{"formula": "the gas-phase dissociation CHF2I⁺ → CHF2⁺ + I", "xc": "ωB97M-V//ωB97X-D3(BJ)", "remark": "not checked against measurements", "E_diss at 0 K [eV]": 0.94}
{"formula": "the transition state of the gas-phase protolysis In(CH3)3 + N2H4 → In(NH2NH)(CH3)2 + CH4", "case": "singlet path", "xc": "ωB97X-D3(BJ)", "unsigned imaginary frequency νi [cm-1]": 1559, "q_Hirshfeld (first reactant fragment) [e]": 0.06}
{"formula": "a free-standing (001) film of 6 cation layers cut from polar orthorhombic (Pca21) HfO2", "case": "polar axis c, 1×2 cell, with 2 × (OH⁻ added on the positive face and H⁺ added on the negative face), doped with 2 Sm for Hf and 1 O vacancy per 52 Å² cell, dopants in the outermost cation layer at the polarization's negative face", "xc": "r²SCAN+rVV10", "remark": "not checked against measurements", "average effective coordination number of Sm": 5.1, "mean samarium bond length ⟨d⟩ [Å]": 2.300, "mean QTAIM charge of Sm [e]": 2.17, "closest Sm···Sm contact distance [Å]": 5.06, "d_min(Sm–V_O) [Å]": 1.78, "mean change of the bond vectors well away from the dopants [Å]": 0.02}
{"formula": "SiO2 (amorphous)", "case": "reaction Si-O + HF → Si-F + H-O of one molecule with one Si-O bond, for one 1.63 Å Si–O bond chosen for its low-energy transition state, attacked Si coordinated by 4 O, leaving O by 2 Si, Si–O–Si angle 125°", "xc": "r²SCAN+rVV10", "remark": "this method missed its lab check on reaction energies; a learned potential made the glass", "ΔrG at 25 °C and gas partial pressures of 1 bar each [eV]": -0.35, "ΔrG at 400 °C and gas partial pressures of 1 bar each [eV]": 0.19, "ΔrG at 900 °C and gas partial pressures of 1 bar each [eV]": 0.88}